Y3RhAu (P21/c) by r2SCAN -> plasma frequency ω_p 1.87 eV, square root of the mean-square Fermi velocity 2.16 ×10⁵ m/s, bulk resistivity × electron mean free path 32.3 ×10⁻¹⁶ Ω m², smallest principal plasma frequency 1.49 eV, largest principal value of ω_p 2.19 eV, figure of merit ρλ along the optimal transport axis 24.7 ×10⁻¹⁶ Ω m²
(NH4)2CuCl4·2H2O (P42/mnm) by r2SCAN+rVV10 -> bulk/shear modulus ratio 2.16, longitudinal sound velocity v_L 4.48 km/s, shear wave velocity 2.40 km/s, average sound speed v_avg 2.68 km/s, Debye temperature (Θ_D) 366 K, amorphous limit of the lattice thermal conductivity 1.1 W m⁻¹ K⁻¹
FeCoRh4Ga2 (P4/mmm) by r2SCAN (remark: metallic, and in good metals electrons carry most of the heat) -> PBEsol Wiedemann-Franz electronic thermal conductivity κ_el at 300 K 110 W m⁻¹ K⁻¹, bulk/shear modulus ratio 2.12, longitudinal sound velocity v_L 5.84 km/s, shear wave velocity 3.14 km/s, average sound speed v_avg 3.51 km/s, Debye temperature (Θ_D) 442 K, amorphous limit of the lattice thermal conductivity 1.2 W m⁻¹ K⁻¹
CH5N5O (Fdd2) by r2SCAN -> r2SCAN band gap before spin-orbit correction 4.12 eV
Fe3Co (Cmmm) by r2SCAN -> DOS at E_F 0.42 per eV per atom
Ca2NiCu (Amm2) by r2SCAN -> volume-normalised absorption cross-section of a small spherical particle in water over 400–700 nm 24 μm²/μm³, volume-normalised absorption cross-section of a small spherical particle in water over 700–1350 nm 7.1 μm²/μm³
Pr3Rh4Pb13 (Pm-3n) by r2SCAN -> closest Rh–Pb contact distance 2.76 angstrom, NN Pb–Pb separation 3.13 angstrom, closest Pr–Pb contact distance 3.53 angstrom
Ni4RuAl5 (P4/mmm) by r2SCAN -> closest Ni–Al contact distance 2.49 angstrom, closest Ru–Al contact distance 2.53 angstrom
ZrTiMoRh (P4mm) by r2SCAN -> bare intraband plasma frequency ħω_p 4.55 eV, minimum principal-axis bare plasma energy ħω_p,min 4.24 eV, lowest plasmon frequency 11.29 eV, solar absorptance at zero transmittance 37 %, visible light transmittance of a 10 nm film 17 %, width of the hyperbolic region 0.00 eV
TmZnGa (P63/mmc) by r2SCAN -> bulk modulus 85 GPa
Zr2Cr3Ru (Cmcm) by r2SCAN -> magnetization M 0.39 Bohr magnetons per atom
TaAsTe (Immm) by HSE06 -> calculated band gap including spin-orbit coupling 0.00 eV
BaPd2Zn3 (Cmcm) by r2SCAN -> magnitude of e²qQ/h at the Pd site 138 MHz, highest NQR transition frequency for Pd 41.0 MHz
C10H14Cl2MnN2O2 (P-1) by r2SCAN+rVV10 -> ΔH_f -0.39 eV/atom
VZn2 (I4/mmm) by r2SCAN -> volume-normalised absorption cross-section of a small spherical particle in water over 400–700 nm 10 μm²/μm³, volume-normalised absorption cross-section of a small spherical particle in water over 700–1350 nm 4.6 μm²/μm³
Li6U2ZrN6 (P-31m) by r2SCAN -> ΔH_f -1.16 eV/atom